{"formula": "SrLa₂RhO₆ (strontium lanthanum rhodium oxide)", "sg": "P2₁/c", "xc": "r²SCAN", "number of 2p electrons per oxygen atom in filled states": 4.9, "O 2p-band center vs. VBM (occupied states) [eV]": -2.97}
{"formula": "NiHfTe₂ (nickel hafnium telluride)", "sg": "Cmce", "xc": "r2SCAN+rVV10", "450 nm reflectance [%]": 34, "550 nm reflectance [%]": 35, "633 nm reflectance [%]": 42, "650 nm reflectance [%]": 42}
{"formula": "YTa₆Sn₆ intermetallic", "sg": "P6/mmm", "xc": "r²SCAN", "density of states at the Fermi level with spin-orbit coupling [per eV per atom]": 0.16}
{"formula": "FeNi₆Pd intermetallic", "sg": "P4/mmm", "xc": "r²SCAN", "net magnetization [μB/atom]": 0.94}
{"formula": "LuKPo₂", "sg": "P6₃/mmc", "xc": "HSE06", "calculated lowest direct bandgap [eV]": 2.13, "calculated energy gap including spin-orbit interaction [eV]": 0.85, "calculated lowest direct energy gap with spin–orbit effects [eV]": 1.23}
{"formula": "FePaV₂O₆ (iron protactinium vanadium oxide)", "sg": "P1", "xc": "r2SCAN+U", "Fe spin moment magnitude (with SOC) [Bohr magnetons]": 3.41}
{"formula": "Na₂Pb₃HfS₆ (sodium lead hafnium sulfide)", "sg": "C2/m", "xc": "r2SCAN shifted to the HSE06 gap + spin-orbit coupling", "n_b(589 nm)": 3.17, "refractive index at 589 nm for light polarized at 9° to a": 3.26, "refractive index approximately perpendicular to (001) at a wavelength of 589 nm": 3.57}
{"formula": "CuZn₃W₄O₁₆ (copper zinc tungsten oxide)", "sg": "P2", "xc": "r2SCAN shifted to the HSE06 gap", "n_b(589 nm)": 2.10, "refractive index n for 589 nm light polarised at 5° to the c axis": 2.21, "index of refraction at 589 nm approximately perpendicular to the bc-plane": 2.25}